Simulation summary

According to r2SCAN, the neutral Ag vacancy in ScPtAg (P4/nmm) (24-atom cell) has a mean outward displacement of first-shell atoms from the defect site of -0.059 Å and a maximum displacement of a host atom from its unrelaxed position of 0.151 Å.
At the r2SCAN level, neutral Rh on the Al site in WRh2Al (P4/mmm) (32-atom cell) shows a mean outward displacement of first-shell atoms from the defect site of 0.008 Å and a maximum displacement of a host atom from its unrelaxed position of 0.110 Å.
According to r2SCAN, a neutral Ir-on-Cu antisite in IrNiCu2Al4 (Cmm2) (32-atom cell) has a mean outward displacement of first-shell atoms from the defect site of 0.030 Å and a maximum displacement of a host atom from its unrelaxed position of 0.139 Å.
At the PBEsol level, the neutral In vacancy (6-fold site) in BaIn4Sb2 (C2/m) (28-atom cell) shows a mean outward displacement of first-shell atoms from the defect site of -0.229 Å and a maximum displacement of a host atom from its unrelaxed position of 0.467 Å.
At the r2SCAN level, neutral Ni on the Ti site (site 2 of 2) in Ti3Ni4As4 (I-42m) (33-atom cell) shows a mean outward displacement of first-shell atoms from the defect site of -0.042 Å and a maximum displacement of a host atom from its unrelaxed position of 0.049 Å.
At the PBEsol level, the neutral Li vacancy in LiIr2AgO6 (R3) (40-atom cell) shows a mean outward displacement of first-shell atoms from the defect site of 0.077 Å and a maximum displacement of a host atom from its unrelaxed position of 0.077 Å.
According to r2SCAN, neutral Si on the Ge site (site 5 of 5) in ordered Ge0.75Si0.25 (C2) (24-atom cell) has a mean outward displacement of first-shell atoms from the defect site of -0.041 Å and a maximum displacement of a host atom from its unrelaxed position of 0.072 Å.
At the r2SCAN level, neutral In on the Mg site in Mg3Rh3In (R-3m) (28-atom cell) shows a mean outward displacement of first-shell atoms from the defect site of 0.001 Å and a maximum displacement of a host atom from its unrelaxed position of 0.051 Å.
According to r2SCAN, neutral Ru on the W site in Ta2WRu (Fm-3m) (32-atom cell) has a mean outward displacement of first-shell atoms from the defect site of 0.009 Å and a maximum displacement of a host atom from its unrelaxed position of 0.027 Å.
At the r2SCAN+rVV10 level, the neutral S vacancy (site 2 of 3) in Ti3InS6 (P-3m1) (30-atom cell) shows a mean outward displacement of first-shell atoms from the defect site of 0.300 Å and a maximum displacement of a host atom from its unrelaxed position of 0.323 Å.
According to r2SCAN+D3(BJ), neutral Se on the S site (site 1 of 3) in ordered HfS0.75Se0.75Te0.5 (P1) (24-atom cell) has a mean outward displacement of first-shell atoms from the defect site of 0.027 Å and a maximum displacement of a host atom from its unrelaxed position of 0.048 Å.
At the r2SCAN level, the neutral Ba vacancy (next to 3 Ag) in Ba8AuAg3 (R-3m) (24-atom cell) shows a mean outward displacement of first-shell atoms from the defect site of -1.378 Å and a maximum displacement of a host atom from its unrelaxed position of 1.380 Å.